DFT results

Formula & Symmetry & Functional & E_f [eV per atom] \\
\hline
triclinic Zn2CdHg3O6 & P1 & DFT-HSE06 & -0.7 \\